DFT results

otherwise H-terminated Si(001)-(2×1) with rebonded SB steps, reaction PH3(g) → PH2* + H* (dissociative adsorption) at the two atoms of the upper terrace's last dimer (bare Si and bare Si), in-plane supercell area 4.73 nm² / transition-state theory on HSE06-D3(BJ)//r2SCAN+rVV10 (remark: r2SCAN+rVV10 missed its lab check on barriers) / log10 of the rate of crossing the barrier in s⁻¹ (from the gas at 1 Torr, per free site, 600 °C): 4.6 / log10 of the rate of crossing the barrier in s⁻¹ (from the gas at 1 Torr, per free site, 800 °C): 4.2 / log10 of the rate of crossing the barrier in s⁻¹ (from the gas at 1 Torr, per free site, 1000 °C): 4.0 / log10 of the rate constant of crossing the barrier in s⁻¹ (from the adsorbed state, 400 °C): 8.8 / log10 of the rate constant of crossing the barrier in s⁻¹ (from the adsorbed state, 600 °C): 9.6 / log10 of the rate constant of crossing the barrier in s⁻¹ (from the adsorbed state, 800 °C): 10.2
aqueous cleavage of the In-O bond of In(OH)2(H2O)-OSn(OH)3 (a cluster model of an oxide of In, Ga, Zn or Sn, such as IGZO or ITO) by HF, explicit solvation by 3 further H2O, 1 mol dm⁻³ etchant, mechanism in which the metal first coordinates the new ligand / r2SCAN-D4/SMD//B3LYP-D4 (remark: this method missed its lab check; includes the metal's uptake of water; the metal may hold too few waters; forms with a further bridge, which can be much lower, were left out) / Gibbs energy of the reactant complex relative to the separated reactants (25 °C): -92.9 kJ/mol / Gibbs energy of the first transition state relative to the separated reactants (In-F forms, 25 °C): -68.3 kJ/mol / Gibbs energy of the intermediate relative to the separated reactants (with the bond whole and a new group other than water on the metal, 25 °C): -116.3 kJ/mol / Gibbs energy of the second transition state relative to the separated reactants (In-O breaks, 25 °C): -72.4 kJ/mol / Gibbs energy of the product complex relative to the separated reactants (25 °C): -84.2 kJ/mol
GaN (gallium nitride), interstitial Ar atom (Ar_{i}), lowest-energy structure on the migration pathway / DFT-PBEsol (remark: not checked against measurements) / lowest principal value of the elastic dipole (positive if it expands the crystal) (charge 0): 16.9 eV / middle principal value of the elastic dipole (positive if it expands the crystal) (charge 0): 16.9 eV / highest principal value of the elastic dipole (positive if it expands the crystal) (charge 0): 41.1 eV
gaseous AlCl2(NMe2), name: dichloro(dimethylamido)aluminium / CCSD(T)//ωB97X-D3(BJ) / vertical ionization energy: 9.00 eV
first transition state in the aqueous cleavage of the Si-O bond of Si(OH)3-OTi(OH)3 (a cluster model of a silicate of Ti) by HF with H3O⁺, 3 further explicit waters, etchant at 1 mol/L, its parts already together, associative path; at this point: Si-F forms / ωB97M-V/SMD//B3LYP-D4 / Si-O Wiberg bond order (bond to the leaving group): 0.70 / intrinsic atomic orbital charge on the central Si: 1.92 e / intrinsic atomic orbital charge on the leaving O: -0.84 e / Si-F Wiberg bond order (forming bond): 0.20
pristine Pt(111), reaction [C2H5O]* + Ru(tmm)(CO)3 → [C2H5O]Ru(tmm)(CO)2* + CO (Ru(tmm)(CO)3 = tricarbonyl(trimethylenemethane)ruthenium) at a full inhibitor layer of ethanol (bound by EtOH → C2H5O* + ½ H2; 4.2 per nm²), in-plane cell area 1.67 nm² / optB88-vdW//r2SCAN+rVV10 (remark: not checked against measurements; the reference layer relaxed to a lower form) / reaction energy (from the separated reactants to the adsorbed products): 0.71 eV / reaction energy (from the separated reactants to the separated products): 0.98 eV
GB diffusion of Ni in fcc Cu, Σ9 (221)[1-10] symmetric tilt boundary / DFT-r2SCAN (remark: this method missed its lab check) / migration barrier of the pair of substitutional Ni and a vacancy on Cu sites (along [1-10]): 0.47 eV / migration barrier of the pair of substitutional Ni and a vacancy on Cu sites (along [11-4]): 0.47 eV / migration barrier of the Ni interstitial or interstitialcy (along [1-10]): 0.42 eV / migration barrier of the Ni interstitial or interstitialcy (along [11-4]): 0.54 eV
gas-phase dissociative ionization e⁻ + SiCl3(OMe) → SiCl2(OMe)⁺ + Cl + 2 e⁻ / CCSD(T)//ωB97X-D3(BJ) (remark: not checked against measurements) / thermochemical threshold energy at 0 K: 12.05 eV
pristine Ru(0001), reaction Ru(dmbd)(CO)3 → Ru(dmbd)(CO)2* + CO* (Ru(dmbd)(CO)3 = tricarbonyl(2,3-dimethylbutadiene)ruthenium) at a full inhibitor layer of butanal (bound by butanal → C4H7O* + ½ H2; 3.8 per nm²), less one molecule per cell,, in-plane cell area 1.57 nm² / rev-vdW-DF2//r2SCAN+rVV10 (remark: not checked against measurements; the inhibitors move aside, over an unknown barrier) / reaction energy (from the separated reactants to the adsorbed products): -2.52 eV
Σ5 [001](210) symmetrical tilt boundary in face-centered cubic iridium / DFT-r2SCAN / shortest Ir-Ir distance: 2.41 Å
gaseous SnHEt2, name: diethylhydridotin / binary-encounter-Bethe (BEB) theory on Hartree-Fock orbitals with an ωB97M-V threshold (remark: not checked against measurements) / total electron-impact ionization cross section at 50 eV: 15.4 Å² / total electron-impact ionization cross section at 70 eV: 15.9 Å² / total electron-impact ionization cross section at 100 eV: 15.1 Å² / total electron-impact ionization cross section at 200 eV: 11.5 Å² / total electron-impact ionization cross section at 500 eV: 6.58 Å² / total electron-impact ionization cross section at 1000 eV: 3.94 Å²
hexagonal La2O3 (P-3m1), C migration by the interstitial mechanism, path: the lowest for long-range travel within one plane, charge -2 / DFT-HSE06 (remark: a rival form or path lies close; not checked against measurements) / migration volume (positive if pressure raises the barrier): 5.1 Å³ / slope of the migration barrier with tensile biaxial strain in the (001) plane: 132 meV/% / slope of the migration barrier with tensile strain under uniaxial stress along [100] (minimum over orientations): -51 meV/% / slope of the migration barrier with tensile strain under uniaxial stress along [100] (maximum over orientations): 59 meV/%
AgTaO3 (silver tantalate) (R-3c, no. 167) / r2SCAN+rVV10 with PBEsol's Born charges and ε∞ (remark: this method missed its lab check; the soft mode is very sensitive to the pseudopotentials) / static dielectric constant (at 0 K): 221.0
wurtzite-phase Al0.75Sc0.25N (0001) layer between two grounded B-terminated TiB2 (0001) contacts, film thickness: 8 cation planes, alloy order: zigzag minority-cation chains, electrodes: AlB2-type TiB2 strained to the film, interfaces: abrupt, single domain / r2SCAN+rVV10 (remark: the same calculation in HSE06 missed its lab check; the electrode is strained by up to 6.8%) / electron barrier (interface that the polarization points away from): 1.34 eV / electron barrier (interface that the polarization points toward): 2.66 eV / hole barrier (interface that the polarization points away from): 2.95 eV / hole barrier (interface that the polarization points toward): 1.63 eV
amorphous InGaZnO4, O atom (bonded to 2 In and 1 Ga; 3.28 Å from the defect) at an O vacancy (charge 0; the missing O was bonded to 2 In and 1 Zn; nearest metals In at 1.7 Å, In at 2.0 Å, Zn at 2.6 Å, Ga at 3.4 Å and Ga at 3.7 Å) / HSE06 on r2SCAN geometries (remark: such values missed their lab check; a learned potential made the glass) / quadrupole coupling C_Q of ¹⁷O: 4.29 MHz
wurtzite GaN with In on 16.7% of the cation sites, (0001) film at +3% biaxial strain, one quasi-random Ga40In8N48 cell, single domain / DFT-PBEsol (remark: not checked against measurements) / piezoelectric constant e33: 1.23 C/m² / piezoelectric constant e31: -0.19 C/m² / piezoelectric constant e15: -0.16 C/m² / piezoelectric constant e31,f of a clamped film: -0.54 C/m²
splitting of a free SiCl2(NCO) molecule into neutral SiCl(NCO) and Cl fragments / B2GP-PLYP-D3(BJ)//ωB97X-D3(BJ) (remark: not checked against measurements) / bond dissociation energy at 0 K: 2.88 eV
D022 niobium trialuminide, D0₂₂ phase / LAK (remark: not checked against measurements) / product ρλ of resistivity and mean free path (constant mean free path, along a): 94.7 ×10⁻¹⁶ Ω m² / product ρλ of resistivity and mean free path (constant mean free path, along c): 60.3 ×10⁻¹⁶ Ω m² / product ρλ of resistivity and mean free path (constant mean free path, averaged over directions): 79.6 ×10⁻¹⁶ Ω m²
amorphous WO3 with 4.1 OH/nm² (model of the native oxide on W), bis(ethylcyclopentadienyl)ruthenium adsorbed on a full inhibitor layer of trimethoxy(propyl)silane (bound by Si(nPr)(OMe)3 + H* → SiC5H13O2* + CH4O; 2.0 per nm²), in-plane cell area 1.46 nm² / rev-vdW-DF2//r2SCAN+rVV10 (remark: not checked against measurements; one patch of a glass that a learned potential made) / molecular adsorption energy (negative if bound): -0.76 eV
bare m-HfO2(-111) surface, N atom (in C4H12NSi; bonded to H, C and Si, and to Hf of the surface) of reacted SiH2(NHtBu)2 (split into C4H12NSi (on Hf and O) and C4H10N (on Hf)), at a coverage of 0.76/nm² / r2SCAN+rVV10 (remark: other products may be lower) / bond length N-H: 1.02 Å / bond length N-C: 1.51 Å / bond length N-Si: 1.77 Å / bond length N-Hf (to the surface): 2.48 Å / height above the adsorbate-free surface's top heavy atom: 1.6 Å
P substituting for Rh at the Σ3 (112)[1-10] symmetric tilt grain boundary in RhAl with the CsCl structure, Γ = 1/0.87 atoms/nm² / DFT-PBEsol (remark: not checked against measurements) / Rice-Wang change in the work of separation per solute atom (negative if embrittling) (solute at its most stable site on either fracture surface): -2.71 eV
alpha-silicon nitride, Ag atom occupying a Si lattice site (Ag_{Si}), Wyckoff 6c, CN = 4 (N), d_avg = 1.74 Å / DD-RSH-CAM (remark: less sure for a partly filled d or f shell) / transition level above valence band (+1/0): 0.87 eV / transition level below conduction band (+1/0): 6.39 eV / transition level above valence band (0/-1): 1.81 eV / transition level below conduction band (0/-1): 5.44 eV / transition level above valence band (-1/-2): 2.74 eV / transition level below conduction band (-1/-2): 4.52 eV
amorphous In-Ga oxide (In:Ga = 2:1), O atom (neighbours Ga at 1.91 Å (which has 4 O), In at 2.15 Å (4 O), In at 2.23 Å (6 O), In at 2.30 Å (5 O); 2.61 Å from the defect) at an O vacancy holding one H (charge -1; as H on metal; the missing O was bonded to 3 In and 1 Ga; nearest metals In at 1.7 Å, Ga at 2.2 Å, In at 2.2 Å, Ga at 2.5 Å and Ga at 3.5 Å) / HSE06 ΔSCF on r2SCAN geometries (remark: not checked against measurements; a learned potential made the glass; metals trap two of the electrons, and in HSE06 such forms are almost never as stable as charge +1; without the cell's charged background, about 0.2 eV higher per unit of positive charge) / core-level O 1s binding-energy shift (relative to its element's mean in the defect-free film): 0.19 eV
antipolar orthorhombic (Pbca) HfO2 with Y on 12.5% of the cation sites and compensating vacancies on 3.12% of the O sites, stress-free, one quasi-random Hf28Y4O62 cell / DFT-PBEsol (remark: not checked against measurements) / energy relative to the polar Pca21 phase: -3.0 meV per formula unit
a-SiO2 with an areal fluorine density of 4.1×10¹⁴ cm⁻², ligand transfer F* + BCl3 → Cl* + BFCl2, which hands Cl to a top Si atom (originally bonded to 3 O and 1 F), 1.45 nm² slab cell / transition-state theory on ωB97M-V//r2SCAN+rVV10 (remark: r2SCAN+rVV10 missed its lab check on barriers; one patch of a glass that a learned potential made) / log10 of the rate of crossing the barrier in s⁻¹ (from the gas at 1 Torr, per free site, 150 °C): -13.1 / log10 of the rate of crossing the barrier in s⁻¹ (from the gas at 1 Torr, per free site, 250 °C): -10.4 / log10 of the rate of crossing the barrier in s⁻¹ (from the gas at 1 Torr, per free site, 350 °C): -8.6 / log10 of the rate constant of crossing the barrier in s⁻¹ (from the adsorbed state, 150 °C): -7.6 / log10 of the rate constant of crossing the barrier in s⁻¹ (from the adsorbed state, 250 °C): -4.0 / log10 of the rate constant of crossing the barrier in s⁻¹ (from the adsorbed state, 350 °C): -1.5
MgO (magnesium oxide), interstitial H atom (H_{i}) / DD-RSH-CAM (remark: this method missed its lab check) / highest stable charge: 1 e / lowest stable charge: -1 e
reaction H2* + Cl* → HCl* + H* on Al-terminated γ-TiAl(110) / optB88-vdW//rev-vdW-DF2 (remark: the same calculation in rev-vdW-DF2 missed its lab check; a lower path, on which other bonds change too, may exist) / activation barrier from the separately adsorbed reactants: 1.54 eV
c-indium oxide, Zn atom occupying an In lattice site (Zn_{In}), charge 0, spin 1/2, on the In site with 6 O at a mean 2.19 Å, about C2 symmetry, nucleus: In with 6 O at 2.17 to 2.22 Å, 4.69 Å from the atom with the most spin, mean of 2 alike / DFT-HSE06 (remark: a lower, rearranged state exists; the isotropic part lacks core polarization) / principal ¹¹⁵In hyperfine value (smallest in size): -10.3 MHz / principal ¹¹⁵In hyperfine value (middle in size): -11.0 MHz / principal ¹¹⁵In hyperfine value (largest in size): -11.1 MHz
Sc3Cu4Ge4 (Immm, no. 71), structure optimized with r2SCAN, axes chosen so that c > b > a / HSE06 + Boltzmann transport with a constant mean free path (remark: not checked against measurements) / transverse orbital magnetoresistance Δρ/ρ (averaged over three axes, with field times mean free path at 100 T nm): 1.3 % / transverse orbital magnetoresistance Δρ/ρ (averaged over three axes, with field times mean free path at 1000 T nm): 33 % / longitudinal orbital magnetoresistance Δρ/ρ (averaged over three axes, with field times mean free path at 100 T nm): 0.44 % / longitudinal orbital magnetoresistance Δρ/ρ (averaged over three axes, with field times mean free path at 1000 T nm): 7.6 %
PtOBr⁻ + Br dissociation channel of electron attachment to an isolated PtOBr2 molecule / ωB97M-V//ωB97X-D3(BJ) (remark: not checked against measurements; a ground state's spin is unsure) / thermochemical threshold energy at 0 K: -1.96 eV
reaction Ti(CH3CH(CH3)O)(NH2)* → Ti(CH3CH(CH3)OH)(NH)* on N/Ti-terminated TiN(100) / rev-vdW-DF2 (remark: this method missed its lab check) / activation barrier from the adsorbed reactant: 2.45 eV
reaction 3/4 WSi2(s) + WOF4(g) → 1/2 SiO2(s) + 7/4 W(s) + SiF4(g) / optB88-vdW//rev-vdW-DF2 (remark: this method missed its lab check, putting depositions too far uphill) / electronic reaction energy: -4.31 eV / reaction free energy with each gas at 1 bar (200 °C): -4.08 eV / reaction free energy with each gas at 1 bar (300 °C): -4.05 eV / reaction free energy with each gas at 1 bar (400 °C): -4.01 eV